Computed values

hexagonal lead(II) sulfide (PbS) (P6_3/mmc, #194), (11-20) surface plane, 8.1 Å film | DFT-LDA | ionization potential (IP): 4.6 eV [expt.: PbS (Fm-3m): ionisation energy 5 eV (photoemission threshold)]
InGaF6 (R-3), (11-20) surface, 7.8 Å film | r²SCAN+D3(BJ)-ATM | ionization potential (IP): 10.1 eV